Within PBE+U, RbNa2MnF5 (P4/mbm) is found to have a total magnetic moment per atom of 0.56 μB per atom.